Ag2 Ge1 Te3 (space group Cc), point defect Ga_Ge, 1 of 6 replaced | DFT (PBEsol) | substitution energy: -0.69 eV